4H-silicon carbide (P6_3mc, #186), Ti(Si)–Si(C) pair, 4H polytype, charge +1, spin 1/2, on the quasi-cubic site of C and the quasi-cubic site of Si, about C3v symmetry, nucleus: Ti with 4 C at 1.97 to 2.16 Å and 4 Si at 2.49 to 2.57 Å, part of the defect, 2.49 Å from the atom with the most spin by PBEsol on HSE06 geometries → net spin on the atom (in its Voronoi cell) 0.163 electrons
the gas-phase oxidative addition Rh(hfac)(CO) + HCl → RhH(hfac)Cl(CO), hfac: hexafluoroacetylacetonate by transition-state theory with Eckart tunneling on PW6B95-D3(BJ)//ωB97X-D3(BJ) (remark: the same calculation in ωB97M-V missed its lab check on rates; in ωB97M-V at 300 °C it's limited by collisions, so only an upper bound; overstated, as the saddle lies below the reactants; may be far slower at low pressure) → log10 of the rate constant in cm³ molecule⁻¹ s⁻¹ (100 °C, high-pressure limit) -9.4, log10 of the rate constant in cm³ molecule⁻¹ s⁻¹ (200 °C, high-pressure limit) -9.4, log10 of the rate constant in cm³ molecule⁻¹ s⁻¹ (300 °C, high-pressure limit) -9.3, log10 of the rate constant in cm³ molecule⁻¹ s⁻¹ (400 °C, high-pressure limit) -9.3
tantalum replacing one titanium atom 0.6 Å below the C54 TiSi2(131) surface terminated by silicon and titanium, c > b > a cell setting by rev-vdW-DF2 → height of Ta above the clean surface's top atoms -0.65 Å, displacement of Ta from the lattice site 0.04 Å, distance from Ta to the nearest Si 2.55 Å, distance from Ta to the nearest Ti 3.16 Å, Bader charge of Ta 0.72 e, largest displacement of a host atom 0.07 Å
a Si dangling bond (backed by three O) near the interface of SiO2 on Si(001), 3.1 Å into the amorphous SiO2 from interface 1, total charge 0, reaction: Si-H → bare Si + H on a nearby anion by r²SCAN + transition-state theory with a kT/h prefactor (remark: one path at one site in one model; the same calculation in HSE06 missed its lab check) → log10 of the zero-point-corrected forward rate per second (at 125 °C) -31.2, log10 of the zero-point-corrected forward rate per second (at 400 °C) -12.9, log10 of the zero-point-corrected reverse rate per second (at 125 °C) 2.7, log10 of the zero-point-corrected reverse rate per second (at 400 °C) 7.1
CH3CH2I(ads) → C2H5(ads) + I(ads) on Ru(0001) at a CO precoverage of 9.8 nm⁻², cell cross-section 1.02 nm^2 by rev-vdW-DF2 (remark: this method missed its lab check on clean surfaces' barriers) → activation barrier from the adsorbed reactant 0.68 eV, reverse activation barrier from the separately adsorbed products 1.41 eV, energy of the transition state less that on the clean surface, both relative to the gas 0.64 eV
the first intermediate in the aqueous cleavage of the Si-O bond of Si(OH)F2-OSiH3 (a cluster model of SiO2) by water, 2 further explicit waters, in pure water, associative path; at this point: adduct by B3LYP-D4/C-PCM → Si-O distance (bond to the leaving group) 1.659 Å
monoclinic hafnium oxide, Pd(Hf) defect, charge -3, spin 1/2, about C1 symmetry, nucleus: O with 3 Hf at 2.05 to 2.17 Å and 1 Pd at 2.12 Å, 2.12 Å from the atom with the most spin by hybrid DFT (HSE06) → net p spin on the atom (in its PAW sphere) 0.024 electrons
hydroxylated α-cristobalite SiO2(101) (single silanols, 4.9 OH/nm²), band of the O-H stretch of hydrogen-bonded OH bonded to Si (the higher in wavenumber of 2 such; one mode per cell) at the reacting site after the step O-H* + SiMe3(OMe) → O-SiMe2(OMe)* + CH4, supercell cross-section 1.6 nm² by DFT (PBEsol) (remark: not checked against measurements; the product may have lower forms) → infrared intensity (per cell, field normal to the surface) 220 km/mol
clean RuAl(110), ordered monolayer of the amine C10H6F17N (R-NH2 → RNH2*, R = 1H,1H,2H,2H-perfluorodecyl), areal density 3.19 nm⁻², 2-molecule supercell by rev-vdW-DF2 (remark: this kind of calculation missed its lab check; r2SCAN+rVV10's magnetism here may be an artefact; such changes were mostly too negative) → change in work function on coating -1.08 eV
gas-phase dissociation ScH(NMe2)2⁻ → ScH(NMe2) + NMe2⁻ by ωB97M-V//ωB97X-D3(BJ) (remark: not checked against measurements) → dissociation energy at 0 K 3.58 eV
Si(111) surface with every top-layer Si capped by one OH, after 7.8 OH per nm² are exchanged for F, removal of one surface atom as SiF(g), 1.15 nm^2 surface supercell by r²SCAN+rVV10 (remark: not checked against measurements; an upper bound) → removal energy (at the easiest site found, with any ligands taken from the surface) 6.09 eV
Au interstitial in a-Ru72B28, relaxed from the largest voids, site-averaged by DFT (r2SCAN) (remark: this method missed its lab check; a learned potential made the glass; some hops end in hardly any well; single hops understate the barrier to diffusion) → barrier of the easiest single hop 2.39 eV
amorphous Ga-Zn oxide (Ga:Zn = 1:5), O atom (bonded to 1 Ga and 2 Zn; 1.76 Å from the defect) at interstitial H (charge +1; as a hydroxyl; nearest metals Zn at 2.4 Å, Ga at 2.5 Å, Zn at 2.6 Å, Zn at 2.6 Å and Zn at 2.8 Å) by DFT (r2SCAN) (remark: not checked against measurements; a learned potential made the glass; includes a lasting rearrangement of the glass; without the cell's charged background, about 0.2 eV higher per unit of positive charge; with the core hole its sign may differ) → initial-state O 1s binding-energy shift (relative to its element's mean in the defect-free film) 0.39 eV, initial-state O 1s binding-energy shift (relative to the same atom without the defect) 0.75 eV
Al-doped BaTiO3 perovskite with 1 Al on Ti sites and 1 interstitial hydrogen per 8 f.u., lowest-energy configuration found, zero stress, space group P1, pseudocubic axes a ≤ b ≤ c, single-domain response at 0 K and constant strain by DFT (LDA) (remark: the same calculation in r2SCAN+rVV10 missed its lab check; the cell is polar, so this may be a frozen ferroelectric's response) → permittivity between fields of ±1 MV/cm (along a) 121, polarization induced by 1 MV/cm (along a, in the stiffer sense) 9.74 μC/cm², energy density stored at 1 MV/cm (along a, in the stiffer sense) 4.45 J/cm³, polarization induced by 1 MV/cm (along a, in the softer sense) 11.44 μC/cm², energy density stored at 1 MV/cm (along a, in the softer sense) 4.43 J/cm³
the reaction CoCp2(g) + 20/3 O3(g) → Co(s) + 10 CO2(g) + 5 H2(g) by optB88-vdW//rev-vdW-DF2 (remark: this method missed its lab check, putting depositions too far uphill) → electronic reaction energy -50.42 eV, reaction free energy with each gas at 1 bar (200 °C) -55.20 eV, reaction free energy with each gas at 1 bar (300 °C) -56.10 eV, reaction free energy with each gas at 1 bar (400 °C) -56.99 eV
the aqueous equilibrium [Hf(C2O4)2(H2O)4] ⇌ [Hf(C2O4)2(OH)(H2O)2]⁻ + H2O + H⁺, ligand, in any protonation state: oxalate by ωB97M-V/SMD//B3LYP-D4 with 12 explicit outer waters (remark: this method missed its lab check; the method's mean absolute error on like measurements is 1.6 log units) → pKa at 25 °C 5.4, standard Gibbs energy of reaction at 25 °C 30.8 kJ/mol